Calculated properties

- reconstructed clean C54-TiSi2(001) after adsorption of 3.8 F per nm², reaction F(g) → F(surface), A = 1.57 nm² per surface cell: RPBE//r²SCAN+rVV10 (remark: not checked against measurements; a rebuilt layer, which a real surface needn't reach) mean ΔE_rxn from zero up to this coverage -5.18 eV
- TaSi2(10-12) slab with one Sc atom substituted at the Ta site 0.8 Å below its Si-terminated surface: BEEF-vdW on rescaled rev-vdW-DF2 geometries (remark: the same calculation in rev-vdW-DF2 missed its lab check on pure metals) E_f(Sc_Ta) with respect to solid Sc and Ta -0.30 eV, segregation energy relative to the equivalent site 4.2 Å below the surface (negative if this site is favored) -0.78 eV
- anatase TiO2 supercell of 16 formula units with 1 Sc substituting for Ti and 1 Cl for O, most stable of the configurations tested, unstressed: LDA (remark: the same calculation in r2SCAN+rVV10 missed its lab check; the rutile cell can't hold a distortion that may lower it; these methods wrongly put other TiO2 phases below rutile) relative energy (rutile = 0) -4.7 meV per formula unit
- 4H-SiC (P63mc) with Mn on 6.25% of the C sites (3.0×10²¹ cm⁻³), periodic array of neutral dopants, site beside 4 Si (hexagonal), at the undoped r2SCAN lattice, site symmetry m, no spin-orbit coupling: r2SCAN (remark: not checked against measurements; another form is close in energy, and other methods may prefer it) theoretical minimum filled-to-empty band gap E_gap of the doped material across the Brillouin-zone sampling points 0.252 eV
- reaction Rh(acac)(cod)* + O* → Rh(cod)* + CH3C(O)2CHC(CH3)O* on Rh(211) precovered with 7.9 O per nm², 1.78 nm² cell, acac: acetylacetonate, cod: 1,5-cyclooctadiene: RPBE//rev-vdW-DF2 (remark: the surface itself rearranges; the layer rearranges into a higher form than its reference, and a lower one may exist; only an estimate, as no saddle converged) E_TS − E_IS, with the reactants adsorbed separately as the initial state 2.92 eV
- tetragonal molybdenum silicide (MoSi2) (space group I4/mmm), Mg diffusion via vacancies, on the Si sublattice, in a pair with one Si vacancy: PBEsol on r²SCAN geometries (remark: not checked against measurements; activation energies built on it missed their lab check) migration barrier within the (001) plane 0.75 eV, upper bound on the 3D migration barrier 1.93 eV, peak energy of the highest impurity–vacancy exchange step, measured from the most strongly bound impurity–vacancy pair 0.34 eV
- Si(CH3)(CHCH2)* → SiCHCH2* + CH3* on the Al/Cu-terminated θ-CuAl2(101) surface: harmonic transition-state theory on optB88-vdW//rev-vdW-DF2 (remark: the same calculation in rev-vdW-DF2 missed its lab check on barriers; the surface itself rearranges) log10 k_f(200 °C) in s⁻¹ 0.4, log10 k_f(300 °C) in s⁻¹ 2.6, log10 k_f(400 °C) in s⁻¹ 4.1
- aqueous-phase reaction of the OH⁻ anion with the cyclic silicon nitride cluster SiF2NH(SiH2NH)3 that breaks the Si–N bond of SiF2-NH, 3 additional explicit water molecules, 1 M etchant, associative mechanism: PBE0-D3(BJ)/SMD//B3LYP-D4 (remark: this method missed its lab check; the change with temperature is unreliable; ωB97M-V's Si-N barriers are far below those from measured etch rates) log10 of the pseudo-first-order Eyring rate constant per bond in s⁻¹ at 80 °C and 1 mol/L etchant 4.2
- β-Si3N4(10-10) (4.5 NH2 nm⁻², 4.5 NH nm⁻²) covered with 1.5 nm⁻² of adsorbed HCl, reaction HCl(g) → HCl(surface, split or whole), A = 1.32 nm² per surface cell: r²SCAN+rVV10 (remark: not checked against measurements) mean ΔE_rxn from zero up to this coverage -1.42 eV, incremental reaction energy, averaged from 0.8 per nm² up to this coverage -1.32 eV
- gas-phase dissociative electron attachment e⁻ + Hf(allyl)(NMe2)3 → Hf(NMe2)3 + allyl⁻: ωB97M-V//ωB97X-D3(BJ) (remark: not checked against measurements) E_th (thermochemical, 0 K) 2.59 eV
- TiSi2O6 with an amorphous structure, reaction Ti-O + NH3 → Ti-NH2 + H-O of one molecule with one Ti-O bond, at a 1.79 Å scissile bond chosen as representative, where the attacked titanium has 4 O ligands and the leaving oxygen binds 1 Si and 1 Ti at 129° to the bond: r²SCAN+rVV10 (remark: barely checked against measurements; a learned potential made the glass; probably about 0.2 eV too low, to judge by coupled cluster on molecules; the search is unsure in glasses with a metal; the attacked bond doesn't fully break) transition state energy E_TS (referenced to the free gas and pristine glass) 1.01 eV
- V_N + H near the Si3N4/Si(001) interface, z = 0.3 Å into amorphous Si3N4, with z = 0 at interface 1: HISS (remark: one site in one model; the defect moves or rebonds away from this site; includes a wider rearrangement of the stack; its depth differs with its charge; not checked against measurements) dissociation energy to release a free H atom with the Fermi level at the CBM of Si (positive if bound) 1.83 eV
- Ga-Zn-O in the amorphous phase (Ga:Zn at. ratio 1:1), O atom (neighbours Ga at 1.83 Å (which has 4 O), Ga at 1.90 Å (4 O), Ga at 1.93 Å (5 O)), non-defective cell, melt-quench realization 7: r²SCAN ΔSCF (remark: not checked against measurements; a learned potential made the glass) O 1s chemical shift in binding energy, referenced to the average of all O sites in the defect-free film 0.48 eV
- V_O + 2F defect close to the a-HfO2/1L-MoS2 interface, z = 1.1 Å into amorphous HfO2, with z = 0 at interface 1: HSE06+D3(BJ) (remark: one site in one model) net spin moment, q = 0 0.00 μ_B
- Pb substituting for Cu at the Σ9 (221)[1-10] symmetric tilt grain boundary in fcc Cu, one Pb atom per 0.39 nm² of boundary, pulled along its normal at 0 K with the lateral lattice held, 80-site bicrystal 5.1 Å across at its narrowest with boundaries 12 Å apart: r2SCAN (remark: not checked against measurements; a rearranged structure's, as it gave way in part first, so it may depend much on the loading steps; usually a few % past an instability) highest normal stress reached in ideal tensile deformation 11.6 GPa
- Ru(0001)-(1×1)-H with H in all fcc hollows, surface Ru atom (bonded to 2 H and 9 Ru, and to 2 C of the adsorbate; 0.2 Å above the adsorbate-free surface's top heavy atom) beside intact adsorbed C2H2, adsorbate coverage of 0.99 per nm²: r²SCAN+rVV10 (remark: at best metastable, as a reacted form is lower; a bond of the surface opens) smallest bonded Ru–H distance 1.81 Å, d_max(Ru–H) 1.82 Å, Ru-Ru bond length (min) 2.63 Å, longest Ru–Ru bond 2.82 Å, shortest Ru–C_ads bond distance 2.20 Å, largest Ru(surface)–C(adsorbate) bond distance 2.27 Å